DFT results

DFT-PBEsol predicts that a neutral Nb-on-Ti antisite defect in TiNbCN [R3m, rhombohedral] (28-atom cell, from the pure elements) has a defect formation enthalpy ΔHf of 1.1 eV.
DFT-PBEsol gives a neutral O vacancy (site 3 of 3) in Ru3IrO8 [C2/m] (24-atom cell, from the pure elements) a defect formation enthalpy ΔHf of 3.9 eV.
DFT (LDA) predicts that a neutral vacant O site (4-fold site) in MgPb₃O₄ [P4mm, tetragonal] (32-atom cell, from the pure elements) (remark: doubtful: it includes the strain energy of another functional's geometry) has a defect formation enthalpy ΔHf of 3.9 eV.
SevenNet-0 (machine-learned potential) gives a neutral vacant O site (site 2 of 4) in ordered Sn₀.₅Si₀.₅O₂ [P2₁, monoclinic] (24-atom cell, from the pure elements) a defect formation enthalpy ΔHf of 3.9 eV.
DFT (r2SCAN) gives a neutral Cu interstitial in Cu2HfP2 [P-3m1] (30-atom cell, from the pure elements) a defect formation enthalpy ΔHf of 1.4 eV.
PET-OMat-S (machine-learned potential) gives a neutral vacant Ga site in IGZO [R3m, rhombohedral] (28-atom cell, from the pure elements) a defect formation enthalpy ΔHf of 8.2 eV.
DFT-PBEsol gives a neutral Al-on-P antisite defect (site 2 of 2) in ordered AlP₀.₅Sb₀.₃₇₅As₀.₁₂₅ [R3m, rhombohedral] (32-atom cell, from the pure elements) a defect formation enthalpy ΔHf of 3.4 eV.
DFT-PBEsol gives a neutral vacant Ta site in TaWMoN₃ [Pmn2₁, orthorhombic] (24-atom cell, from the pure elements) a defect formation enthalpy ΔHf of 1.1 eV.
PET-OMat-S (machine-learned potential) predicts that a neutral Cu interstitial in zinc-blende InAs [F-43m] (32-atom cell, In-rich) has a defect formation enthalpy ΔHf of 1.0 eV.
PET-OMAD-S (machine-learned potential) predicts that a neutral vacant Te site (next to 2 Cd and 2 Mg) in MgCdHgTe₃ [Imm2, orthorhombic] (30-atom cell, from the pure elements) has a defect formation enthalpy ΔHf of 2.6 eV.
DFT-PBEsol predicts that a neutral Cu interstitial in Th₂Cu [I4/mcm, tetragonal] (24-atom cell, Th-rich) has a defect formation enthalpy ΔHf of 1.8 eV.
PW91 gives a neutral vacant Ti site (site 2 of 2) in ordered TiSi₀.₇₅Ge₀.₂₅ [P2/m, monoclinic] (32-atom cell, from the pure elements) (remark: doubtful: it includes the strain energy of another functional's geometry) a defect formation enthalpy ΔHf of 1.5 eV.